{"compound": "Cl1 H1 O1 Zr1", "space_group": "Pmm2", "system": "ε_biax = +1.6% in the (001) plane", "method": "CHGNet 0.3.0 (machine-learned potential)", "remark": "doubtful: it relaxed to a cell whose proportions differ from the given one's by over 8%", "strain energy [meV atom⁻¹]": 2.005, "⟨σ∥⟩ (tension positive) [GPa]": 1.687}
{"compound": "Hg1 Se1 Te1 Zn1", "space_group": "R3m", "system": "ε_biax = -3% in the (10-10) plane", "method": "r2SCAN+rVV10", "strain energy [meV atom⁻¹]": 13.72, "⟨σ∥⟩ (tension positive) [GPa]": -2.511}
{"compound": "Cs-I", "system": "ε_biax = +3% in the (111) plane", "method": "SevenNet-l3i5 (machine-learned potential)", "remark": "doubtful: the result may have an error that comes from the set-up or the analysis", "strain energy [meV atom⁻¹]": 0.000, "⟨σ∥⟩ (tension positive) [GPa]": 0.000}
{"compound": "ilmenite-type CoMnO3", "system": "+3% [0001] uniaxial strain", "method": "PET-OMat-S (machine-learned potential)", "strain energy [meV atom⁻¹]": 5.425, "applied uniaxial stress (σ > 0 for tension) [GPa]": 5.861}
{"compound": "tetragonal PbTiO3", "space_group": "P4mm", "system": "ε_biax = +1.6% in the (001) plane", "method": "revTPSS", "strain energy [meV atom⁻¹]": 5.174, "⟨σ∥⟩ (tension positive) [GPa]": 4.667}
{"compound": "zinc-blende SnC", "space_group": "F-43m", "system": "+0.8% [110] uniaxial strain", "method": "PBEsol+D3(BJ)", "strain energy [meV atom⁻¹]": 0.621, "applied uniaxial stress (σ > 0 for tension) [GPa]": 1.823}
{"compound": "Ag2 Bi1 O6 P1", "space_group": "R3", "system": "+2.4% axial strain along [0001] at fixed cross-section", "method": "DFT (LDA)", "strain energy [meV atom⁻¹]": 1.424, "applied uniaxial stress (σ > 0 for tension) [GPa]": 2.082}
{"compound": "N5 Sc3 Y2", "space_group": "R-3m", "system": "-2.25% biaxial (10-10) strain at constant perpendicular cell length", "method": "SevenNet-l3i5 (machine-learned potential)", "strain energy [meV atom⁻¹]": 18.38, "⟨σ∥⟩ (tension positive) [GPa]": -10.70}
{"compound": "Ge3 N8 Si3", "space_group": "Imm2", "system": "ε_biax = +2% in the (001) plane", "method": "PET-OMAD-S (machine-learned potential)", "strain energy [meV atom⁻¹]": 11.00, "⟨σ∥⟩ (tension positive) [GPa]": 9.281}
{"compound": "Co1 Ni3", "space_group": "I4/mmm", "system": "+3% axial strain along [001] at fixed cross-section", "method": "MACE-MPA-0 (machine-learned potential)", "strain energy [meV atom⁻¹]": 9.396, "applied uniaxial stress (σ > 0 for tension) [GPa]": 8.940}
{"compound": "GaAl3N4", "space_group": "P-43m", "system": "+2% biaxial strain in the (001) plane", "method": "DFT (r2SCAN)", "strain energy [meV atom⁻¹]": 6.951, "⟨σ∥⟩ (tension positive) [GPa]": 5.399}
{"compound": "Ba2 La1 Nb1 O6", "space_group": "C2/m", "system": "-3% biaxial (001) strain at constant perpendicular cell length", "method": "DFT (PBE)", "strain energy [meV atom⁻¹]": 25.64, "⟨σ∥⟩ (tension positive) [GPa]": -8.867}
{"compound": "orthorhombic perovskite BaTiO3", "system": "ε_biax = +2.4% in the (100) plane", "method": "DFT (PBE)", "strain energy [meV atom⁻¹]": 4.417, "⟨σ∥⟩ (tension positive) [GPa]": 2.103}
{"compound": "Ba1 F6 Sn1", "space_group": "R-3", "system": "ε_biax = +0.75% in the (0001) plane", "method": "DFT (r2SCAN)", "strain energy [meV atom⁻¹]": 0.047, "⟨σ∥⟩ (tension positive) [GPa]": 0.766}
{"compound": "Al1 Cu6 Sn1", "space_group": "Pmm2", "system": "+3% axial strain along [001] at fixed cross-section", "method": "SevenNet-0 (machine-learned potential)", "strain energy [meV atom⁻¹]": 4.852, "applied uniaxial stress (σ > 0 for tension) [GPa]": 3.719}
{"compound": "TiPtSi", "space_group": "F-43m", "system": "-0.8% biaxial strain in the (001) plane", "method": "DFT (PBE)", "strain energy [meV atom⁻¹]": 1.393, "⟨σ∥⟩ (tension positive) [GPa]": -1.618}
{"compound": "Co2 Fe3 Pd2", "space_group": "R3m", "system": "-3.6% axial strain along [0001] at fixed cross-section", "method": "SevenNet-0 (machine-learned potential)", "strain energy [meV atom⁻¹]": 17.74, "applied uniaxial stress (σ > 0 for tension) [GPa]": -11.83}
{"compound": "Ni1 Pt1 Si2", "space_group": "Pmn2_1", "system": "ε_biax = +0.8% in the (100) plane", "method": "MACE-MPA-0 (machine-learned potential)", "strain energy [meV atom⁻¹]": 0.969, "⟨σ∥⟩ (tension positive) [GPa]": 1.400}
{"compound": "Ag2 Ba1 Se4 Sn1", "space_group": "I222", "system": "+3% axial strain along [001] at fixed cross-section", "method": "DFT (PBEsol)", "strain energy [meV atom⁻¹]": 2.871, "applied uniaxial stress (σ > 0 for tension) [GPa]": 1.110}
{"compound": "As2 Cl1 Co2 P1", "space_group": "P2_1", "system": "+2.4% [001]/[010] shear strain", "method": "DFT (PBEsol)", "strain energy [meV atom⁻¹]": 1.770, "tangential stress [GPa]": 1.610}
{"compound": "As2 In3 N1", "space_group": "Imm2", "system": "+3% biaxial (001) strain at constant perpendicular cell length", "method": "WC", "strain energy [meV atom⁻¹]": 19.56, "⟨σ∥⟩ (tension positive) [GPa]": 4.116}
{"compound": "In1 O4 P1", "space_group": "Pnma", "system": "-1.2% [010] uniaxial strain", "method": "DFT (LDA)", "strain energy [meV atom⁻¹]": 0.747, "applied uniaxial stress (σ > 0 for tension) [GPa]": -1.625}
{"compound": "Mo3 O12 W1", "space_group": "Pm", "system": "+0.75% [100]/[001] shear strain", "method": "rev-vdW-DF2", "strain energy [meV atom⁻¹]": 0.090, "tangential stress [GPa]": 0.286}
{"compound": "C1 N1 Ta1 Zr1", "space_group": "P3m1", "system": "ε_biax = -1% in the (0001) plane", "method": "PET-OMAD-S (machine-learned potential)", "strain energy [meV atom⁻¹]": 4.306, "⟨σ∥⟩ (tension positive) [GPa]": -6.139}